Computed values

amorphous InGaZnO4 (cooled at 270 K/ps), In atom (neighbours O at 2.07, 2.10, 2.13, 2.13 and 2.17 Å; nearest metal Ga at 3.10 Å; 5.12 Å from the defect) at an O vacancy holding one H (charge 0; as H on metal; the missing O was bonded to 1 In, 1 Ga and 2 Zn; nearest metals Ga at 1.8 Å, Zn at 1.9 Å, Zn at 2.2 Å, In at 2.4 Å and Zn at 3.4 Å) | HSE06 on r2SCAN geometries (remark: a learned potential made the glass; it may ionize in a larger cell; this form is never the stable one in HSE06) | s-projected atomic spin population (PAW sphere) 0.004 electrons | p-orbital spin population in the atom's PAW sphere 0.001 electrons | d-projected spin population within the atomic PAW sphere 0.001 electrons